r²SCAN gives an isolated Au impurity in Sc₂Zr₃N₄ (P3̄m1, #164) a solution energy of Au on the N site of 2.97 eV, an enthalpy of solution of Au substituting for N at the solubility limit of 4.44 eV and a change in supercell volume on replacing one nitrogen atom with gold of 18.7 Å³.